Computed values

LaYCCl2 (P3m1) | HSE06+D3 | V/N 22.9 A^3/atom
InTiTaO6 (indium titanium tantalum oxide) (Pc) | derived from HSE06 and from r2SCAN's bands fitted to HSE06's (with spin-orbit coupling) | computed band gap including spin-orbit coupling 4.87 eV
CsPdPSe4 (I4/mcm) | r2SCAN+rVV10 | lowest optical phonon frequency -15 cm⁻¹ | maximum zone-center phonon frequency with LO-TO splitting 482 cm⁻¹
MgAuSb (magnesium gold antimonide) (F-43m) | r2SCAN | theoretical density 8.38 g/cm3 | decomposition energy ΔEd (compound minus competing phases) -75 meV atom⁻¹ | atomization energy per atom 3.04 eV/atom | density of states at the Fermi level 0.13 per eV per atom
intermetallic Hf6Ni8Be15 (Fm-3m) | r2SCAN | V/N 11.2 A^3/atom
KAg2SbS4 (I-42m) | r2SCAN+rVV10 | theoretical density 4.26 g/cm3 | decomposition energy ΔEd (compound minus competing phases) 8 meV atom⁻¹ | atomization energy per atom 3.27 eV/atom
Rb3RhF6 (Fm-3m) | r2SCAN+rVV10 | net magnetization 0.00 Bohr magnetons per atom
Ti3O3N2 (Cmcm) | r2SCAN | computed Kane energy at the minimum direct band gap 1.05 eV
ThBeGe (thorium beryllium germanide) (P-6m2) | r2SCAN | r2SCAN resistivity of a square wire of width 8 nm at 300 K 55.5 μΩ-cm
TlGe3AsSe5 (P1) | r2SCAN+rVV10 (remark: without LO-TO splitting) | highest-frequency Γ mode without LO–TO splitting 290 cm⁻¹
Ti2CF2 MXene | r2SCAN+rVV10 (remark: metallic, and in good metals electrons carry most of the heat) | Debye sound velocity 3.65 km s⁻¹ | fastest elastic wave speed in any crystal direction 8.13 km s⁻¹ | speed of the slowest acoustic mode in its slowest direction 2.70 km s⁻¹ | polycrystalline acoustic impedance 26.3 MRayl | minimum lattice thermal conductivity at 300 K (Cahill model) 1.23 W/(m K)
LaBN2 (R-3m) | r2SCAN | thermal pressure coefficient at 300 K (r2SCAN) 1.59 MPa/K | absolute value of the r²SCAN thermal pressure coefficient γV at 300 K 1.59 MPa/K